Calculated properties

Ag2Ta4O11 in R-3c; r²SCAN+rVV10; net moment 0.00 μB/atom
PtTl in P6/mmm; r²SCAN+rVV10; net moment 0.00 μB/atom
CsRbNaFeF6 in F-43m; r²SCAN+U; net moment 0.00 μB/atom
Sn7Ge15IrO44(AsO4) in P1; DFT (r2SCAN); net moment 0.00 μB/atom
KSc5As4Te2 in P-3m1; DFT (r2SCAN); net moment 0.00 μB/atom
Y3Ir7Si4 in C2/m; DFT (r2SCAN); net moment 0.00 μB/atom
Li2SO4 in Fd-3m; DFT (r2SCAN); net moment 0.00 μB/atom
Rh6RuTe8 in P-3m1; r²SCAN+rVV10; net moment 0.00 μB/atom